First-principles data

r2SCAN run on Sc3MgNi2 (P4/mmm) finished: C11 = 145 GPa, C12 = 47.4 GPa, C13 = 55.0 GPa, C33 = 89.2 GPa, C44 = 50.3 GPa, C66 = 33.9 GPa
r2SCAN run on LaScO3 (lanthanum scandate) (P6_3/mmc) finished: C11 = 220 GPa, C12 = 117 GPa, C13 = 110 GPa, C33 = 216 GPa, C44 = 82.2 GPa